According to RPA@r2SCAN, V2CuLiMg2O8 (Amm2, No. 38) has an E_mix (ref. MgCuVO4 and MgLiVO4, both Cmcm) of 4.319 meV atom⁻¹.